| Formula | Symmetry | System | Functional | Result |
|---|---|---|---|---|
| BiCuSn | P6<sub>3</sub>mc | - | r2SCAN-L | density of states within about 0.2 eV of the Fermi level 0.416 states/eV per atom |
| Ca2In | I4/mmm | - | HSE06 hybrid DFT | density of states within about 0.2 eV of the Fermi level 0.542 states/eV per atom; mean Fermi velocity 6.839 10⁵ m/s |
| CuIr<sub>3</sub> | Cmmm | - | optB88-vdW | density of states within about 0.2 eV of the Fermi level 1.579 states/eV per atom; mean Fermi velocity 3.130 10⁵ m/s |
| LuO | P63/mmc | - | r2SCAN meta-GGA | density of states within about 0.2 eV of the Fermi level 0.286 states/eV per atom; mean Fermi velocity 4.425 10⁵ m/s; Drude plasma energy (mean over directions) 5.069 eV; Drude plasma energy (in the basal plane) 3.801 eV; Drude plasma energy (along c) 6.942 eV; resistivity times mean free path, ρλ (mean over directions) 12.60 10⁻¹⁶ Ω m² |
| MoTa<sub>7</sub> | Cmmm | - | rev-vdW-DF2 | density of states within about 0.2 eV of the Fermi level 1.194 states/eV per atom |
| C40 tantalum disilicide | P6<sub>4</sub>22 | - | HISS+SOC | density of states within about 0.2 eV of the Fermi level 0.264 states/eV per atom |
| LaAg2GeSi | I4mm | +1.2% biaxial strain in the (001) plane | rev-vdW-DF2 | density of states within about 0.2 eV of the Fermi level 0.273 states/eV per atom |
| Al<sub>3</sub>Mo<sub>2</sub> | C2/m | - | HISS | density of states within about 0.2 eV of the Fermi level 0.436 states/eV per atom |